Simulation summary

DFT-PBEsol predicts that RuPSe [P21/c] (at p = 12 GPa) has a lowest Γ-point phonon frequency excluding acoustic modes (imaginary reported as negative) of 137.3 cm-1.

MACE-MPA-0 (machine-learned potential) gives L10 NiFe [P4/mmm] (applied [001]–[100] shear of +3.6%) a lowest Γ-point phonon frequency excluding acoustic modes (imaginary reported as negative) of 163.8 cm-1.

PET-OMat-S (machine-learned potential) predicts that WMn2Pt intermetallic [P4/mmm] has a lowest Γ-point phonon frequency excluding acoustic modes (imaginary reported as negative) of 101.2 cm-1.

DFT-PBEsol predicts that Au4SnSb [P4mm] has a lowest Γ-point phonon frequency excluding acoustic modes (imaginary reported as negative) of 34.39 cm-1.

DFT-r2SCAN predicts that Ta2CoRu5 intermetallic [I4/mmm] (at p = 3 GPa) has a lowest Γ-point phonon frequency excluding acoustic modes (imaginary reported as negative) of 66.81 cm-1.

PET-OMat-S (machine-learned potential) gives HfAuAl intermetallic [P63/mmc] a lowest Γ-point phonon frequency excluding acoustic modes (imaginary reported as negative) of -34.33 cm-1.

optPBE-vdW gives Ba2IrCu intermetallic [R3m] a lowest Γ-point phonon frequency excluding acoustic modes (imaginary reported as negative) of 57.36 cm-1.

DFT-r2SCAN predicts that B2Al3As5 [I-4m2] has a lowest Γ-point phonon frequency excluding acoustic modes (imaginary reported as negative) of 75.85 cm-1.